Calculated properties

Formula  Space group  System  Theory  Remark  Result
AgSb3  R-3m  -  HISS  -  D(E) averaged from about 0.4 eV below to about 0.4 eV above EF 0.415 states/eV per atom
Nb2C  Pnma  Si substituting for C, 1 in 8  r2SCAN+D3(BJ)-ATM  -  D(E) averaged from about 0.4 eV below to about 0.4 eV above EF 0.438 states/eV per atom
trigonal Ba3SrRu2O9  P-3m1, No. 164  Ir_Ru, 1-in-6 replacement  TM  doubtful  D(E) averaged from about 0.4 eV below to about 0.4 eV above EF 0.216 states/eV per atom; spin polarization P close to the Fermi level 26.42 %; total magnetic moment per cell 0.999 μB; highest spin moment of any atom 1.725 μB
trigonal HfZr2MoN4  P3m1, No. 156  neutral N_i, simulation box of 32 atoms  HSEsol  -  D(E) averaged from about 0.4 eV below to about 0.4 eV above EF 0.254 states/eV per atom